Simulation summary

In₃BN₂P₂ [P4̄m2] by PET-OMAD-S (machine-learned potential) -> formation energy per atom 0.0 eV/atom
Rb2CaZnF6 [Fm-3m] by PBEsol -> isotropic shear modulus μ (Hill approximation) 30.56 GPa, Hill-averaged Young's modulus 79.27 GPa, elastic constant C11 117.8 GPa, elastic constant C12 38.61 GPa, elastic constant C44 25.67 GPa
InSnF₅ [Immm] by r2SCAN -> lattice constant a 4.121 Å, cell parameter along the c axis 9.090 Å, theoretical density 3.798 g/cm^3, average nearest-neighbor distance 2.056 Å, distance from fluorine to the closest atom in its first coordination shell 1.937 Å, maximum first-shell F–neighbour separation r_max 2.061 Å
YWN₃ [R3c], under 2.5 GPa by r2SCAN -> relative change in volume ΔV/V_0 -1.387 %
BaTiNb₂O₈ [C2/m] by PBEsol -> static ε_r 19
RuPtAl2 [Pmmm] by PBEsol+DMFT -> largest screened d-shell local moment in the paramagnetic phase 0.024 μ_B, largest equal-time local magnetic moment of any d shell 1.345 μ_B, m*/m_band 1.033
HfGeO₄ [Cmmm], under 20 GPa by DD-r2SCANH -> theoretical energy gap 4.6 eV
In2AlAs2Sb [Imm2] by PBEsol -> formation energy per atom -0.2 eV/atom
Al3Zr [P4/mmm], on the lattice of Mg3Zr by WC -> DOS near E_F (about ±0.2 eV) 0.834 states/eV per atom, avg. Fermi velocity v_F 4.071 10⁵ m/s
Ta3NbCo4Ge4 [P-43m] by PBEsol -> static ε_r 30
BaRh₂GaP [Fmm2] by BLYP -> DOS near E_F (about ±0.4 eV) 0.304 states/eV per atom
SnGeSi [C2/m], under biaxial strain of -1.6% in the (100) plane by r2SCAN -> wavenumber of the lowest-lying optical phonon at the Brillouin zone centre (negative if imaginary) 58.76 cm^-1
TaCoCuAl [F4̄3m] by B3PW91 -> theoretical min. direct gap 1.643 eV
MgAu2Sn [P4/mmm] by HISS -> wavenumber of the lowest-lying optical phonon at the Brillouin zone centre (negative if imaginary) 21.62 cm^-1
HfNiP [P6̄m2], under biaxial strain of +2.4% in the (0001) plane by PET-OMAD-S (machine-learned potential) -> cell volume per atom 14 Å³/atom
AlScIn₂N₄ [I4/mmm], under 8 GPa by PBEsol (remark: without LO-TO splitting) -> highest-frequency Γ mode without LO–TO splitting 623 cm^-1
GeGaAsSe [P3m1] by PET-OMAD-S+D3(BJ) (machine-learned potential) -> bulk modulus K 42 GPa
BaMgPd₂Zn₂ [P3̄m1], under biaxial strain of +1% in the (112̄0) plane by HSE06 -> cell volume per atom 22 Å³/atom
c-Na₃PSe₄ by PET-OMAD-S+D3(BJ) (machine-learned potential) -> formation energy per atom -0.8 eV/atom
TiCoCuIn [F-43m] by PBEsol -> bulk modulus K 159 GPa
AlGa4P4Sb [R3m] by r2SCAN -> theoretical density 4.181 g/cm^3, average nearest-neighbor distance 2.384 Å, lattice constant a 3.951 Å, cell parameter along the c axis 48.60 Å, ⟨d⟩ from the Al site to its 4 NNs 2.464 Å
wurtzite SiGe by PBEsol -> wavenumber of the lowest-lying optical phonon at the Brillouin zone centre (negative if imaginary) 67.04 cm^-1
Ta₄Nb₄MnFe [Cmmm] by PBEsol (remark: doubtful: it relaxed to a cell whose proportions differ from the given one's by over 8%) -> DOS near E_F (about ±0.4 eV) 0.852 states/eV per atom, maximum phonon frequency at Γ (simulation cell) 254.3 cm^-1, energy of mixing ΔE_mix (reference states: Ta₂Nb₂Mn and Ta₂Nb₂Fe, both in space group I4/mmm) 0.492 meV atom⁻¹
YScAl2Ge2 [Pm] by r2SCAN -> cell volume per atom 19 Å³/atom